Computed values

At the r2SCAN+U level, Y<sub>2</sub>FeNpO<sub>8</sub> (Cmmm) shows a magnetic moment of 0.00 μB/atom.
At the r²SCAN level, YAgOS (Pcca) shows a n(S 3p) per atom summed over filled states of 4.9 and a S 3p-band center vs. VBM (occupied states) of -2.08 eV.
According to r²SCAN, MnNi<sub>3</sub>Zn<sub>4</sub> (Immm) has a shortest Ni–Zn bond length of 2.51 Å, a shortest Mn–Ni bond length of 2.53 Å and a closest Zn–Zn contact distance of 2.53 Å.
At the r²SCAN level, LaPtSbO<sub>6</sub> (P312) shows a m<sub>e</sub>* of 3.40 m0.
At the r²SCAN level, LaMgSn (P63/mmc) shows an interband part of Im ε(ω) at a photon energy of 3 eV of 16 and an interband part of Im ε(ω) at a photon energy of 5 eV of 8.1.
According to r²SCAN, Cr<sub>2</sub>Pd<sub>3</sub>Pt<sub>3</sub> (Pmmm) has a 11 component of the elastic stiffness tensor in Voigt notation of 266 GPa, a 12 component of the elastic stiffness tensor in Voigt notation of 172 GPa, a 13 component of the elastic stiffness tensor in Voigt notation of 159 GPa, a 22 component of the elastic stiffness tensor in Voigt notation of 265 GPa, a 23 component of the elastic stiffness tensor in Voigt notation of 165 GPa and a 33 component of the elastic stiffness tensor in Voigt notation of 262 GPa.
At the r²SCAN level, Na3Mn2PuSe6 (C2/m) shows a Bader partial charge averaged over Na sites of 0.85 e, a Bader partial charge averaged over Mn sites of 1.22 e, a Bader partial charge averaged over Pu sites of 1.81 e and a Bader partial charge averaged over Se sites of -1.13 e.
At the r²SCAN level, MnFe<sub>3</sub>Co<sub>4</sub> (Im-3m) shows a saturation magnetization of 2.39 T and a spin polarization P at the Fermi energy of 63 %.
According to r2SCAN+rVV10, CrSe3 (P21/m) has a 11 component of the elastic stiffness tensor in Voigt notation of 36.4 GPa, a 12 component of the elastic stiffness tensor in Voigt notation of 9.9 GPa, a 13 component of the elastic stiffness tensor in Voigt notation of 18.6 GPa, a 22 component of the elastic stiffness tensor in Voigt notation of 123 GPa, a 23 component of the elastic stiffness tensor in Voigt notation of 11.8 GPa and a 33 component of the elastic stiffness tensor in Voigt notation of 28.5 GPa.
At the r²SCAN level, LaPdGa3 (I-4m2) shows a N(E<sub>F</sub>) of 0.38 per eV per atom.
According to r²SCAN, YPt5Sb (P4/mmm) has a Fermi-level density of states g(E<sub>F</sub>) in the presence of SOC of 0.14 per eV per atom.
According to r2SCAN shifted to the HSE06 gap, KIn<sub>5</sub>S<sub>8</sub> (C2/m) has a long-wavelength limit of the optical refractive index n<sub>∞</sub> of 2.49, an ε<sub>∞</sub> of 6.18, a refractive index at 589 nm of 2.67, a birefringence in the long-wavelength limit of 0.058, a birefringence at 589 nm of 0.076 and an E<sub>onset</sub> (direct absorption, α = 1/μm) of 2.69 eV.
At the r2SCAN+rVV10 shifted to the HSE06 gap level, C<sub>7</sub>H<sub>10</sub>NO<sub>6</sub>P (P-1) shows a long-wavelength limit of the optical refractive index n<sub>∞</sub> of 1.70, an ε<sub>∞</sub> of 2.88, a refractive index at 589 nm of 1.73, a birefringence in the long-wavelength limit of 0.307, a birefringence at 589 nm of 0.346 and a reciprocal dispersive power of 27.
According to r²SCAN, Y5Zr (Amm2) has a magnetic moment of 0.42 μB/atom.
At the r²SCAN level, TlSrO<sub>2</sub>Cl (P2<sub>1</sub>/m) shows a m<sub>e</sub>* of 0.70 m0.
According to r²SCAN, Sr<sub>2</sub>RhAu<sub>3</sub>Sn<sub>4</sub> (P-4m2) has a real part ε<sub>1</sub> of the complex permittivity for 633 nm light of -5.6 and an imaginary part of the dielectric function at 633 nm of 10.